DFT results

1. clean (100) surface of TiN, Mo(CO)6 adsorbed on a full inhibitor layer of N,N-dimethylaniline (bound by PhNMe2 → C8H10N* + ½ H2; 2.2 per nm²), 1.78 nm² of surface per supercell: r2SCAN+rVV10 (remark: not checked against measurements) molecular adsorption energy (negative if bound) -0.51 eV
2. amorphous SiO$_2$ with 4.1 OH per 100 Å² of surface, tricarbonyl(trimethylenemethane)ruthenium adsorbed on a full inhibitor layer of phenylphosphonic acid (bound by PhPO3H2 + OH* → PC6H6O3* + H2O; 3.4 per nm²), 1.45 nm² of surface per supercell: ωB97M-V//r2SCAN+rVV10 (remark: not checked against measurements; one patch of a glass that a learned potential made; the slab has a lower form) molecular adsorption energy (negative if bound) -0.66 eV
3. clean W(110) surface, MoF6 adsorbed on a full inhibitor layer of ethanol (bound by EtOH → C2H5O* + ½ H2; 6.7 per nm²), 1.48 nm² of surface per supercell: r2SCAN+rVV10 (remark: not checked against measurements; it binds more strongly between the inhibitors; the adsorbed precursor is ionized, so this holds only at about one per cell) molecular adsorption energy (negative if bound) -1.91 eV
4. Ru(0001), with a full layer of H in fcc hollows, MoF6 adsorbed, 1.01 nm² cell: rev-vdW-DF2//r2SCAN+rVV10 (remark: not checked against measurements; a structure isn't fully relaxed) molecular adsorption energy (negative if bound) -0.47 eV
5. clean Cu(111) surface, bis(ethylcyclopentadienyl)ruthenium adsorbed on a full inhibitor layer of octylphosphonic acid (bound by OctPO3H2 → PC8H18O3* + ½ H2; 5.4 per nm²), 1.48 nm² of surface per supercell: rev-vdW-DF2//r2SCAN+rVV10 (remark: not checked against measurements) molecular adsorption energy (negative if bound) -0.42 eV
6. fluorine-functionalized amorphous HfO$_2$ at a coverage of 6.7 F/nm², MoO2Cl2 adsorbed, 1.19 nm² of surface per supercell: rev-vdW-DF2//r2SCAN+rVV10 (remark: not checked against measurements; includes a rearrangement of the surface; one patch of a glass that a learned potential made; the slab has a lower form) molecular adsorption energy (negative if bound) -1.14 eV
7. a-Si$_3$N$_4$ slab terminated by NH$_2$ (4.3 nm⁻²) and NH (4.3 nm⁻²), bis(ethylcyclopentadienyl)ruthenium adsorbed on a full inhibitor layer of 1,2-ethanedithiol (bound by ethanedithiol + NH2* → C2H5S2* + NH3; 3.4 per nm²), 1.16 nm² of surface per supercell: optB88-vdW//r2SCAN+rVV10 (remark: not checked against measurements; crowded by its periodic images; one patch of a glass that a learned potential made; the reference layer relaxed to a lower form; the slab has a lower form) molecular adsorption energy (negative if bound) -0.96 eV
8. clean Ir(111) surface, bis(ethylcyclopentadienyl)ruthenium adsorbed, 1.02 nm² of surface per supercell: rev-vdW-DF2//r2SCAN+rVV10 (remark: this method missed its lab check on desorption; crowded by its periodic images; the adsorbed molecule has a nearly broken bond) molecular adsorption energy (negative if bound) -2.46 eV